DFT results

Q: What does DFT (LDA) give for SnSiO4 (space group Pc) ((001) in-plane biaxial strain of +1%) (remark: doubtful)?
A: The hole mass (harmonic mean over directions) is 4.551 m_e.

Q: What does AM05 give for Cu2InGaO4 (space group C2/m) (at a pressure of 7.5 GPa) (remark: doubtful)?
A: The hole mass (harmonic mean over directions) is 2.605 m_e.

Task: estimate the r²SCAN+D3(BJ) result for cubic arsenic(III) oxide.
Answer: hole mass (harmonic mean over directions) 3.217 m_e

Q: What does DFT-PBE give for pyrochlore lanthanum dititanate (space group Fd-3m) ((001) in-plane biaxial strain of +2%)?
A: The hole mass (harmonic mean over directions) is 0.662 m_e, the energy relative to the unstrained cell is 9.046 meV/atom and the mean in-plane stress, positive in tension is 5.640 GPa.

Q: What does GLLB-SC give for SrSnS3 (space group R3m)?
A: The hole mass (harmonic mean over directions) is 1.367 m_e.

Task: estimate the DFT-PBEsol result for In2Ga2AlP5 (space group C2) (C2 ordered phase) (remark: doubtful: it relaxed to a cell whose proportions differ from the given one's by over 8%).
Answer: hole mass (harmonic mean over directions) 0.213 m_e and energy relative to the Imm2 order -0.586 meV/atom

Q: What does DFT (LDA) give for an isolated sheet of germanium selenide (GeSe) (lattice parameters set to GeTe values)?
A: The hole mass (harmonic mean over directions) is 0.304 m_e.

Q: What does rev-vdW-DF2 give for clinoenstatite-type magnesium metagermanate (at a pressure of 3 GPa)?
A: The hole mass (harmonic mean over directions) is 2.071 m_e.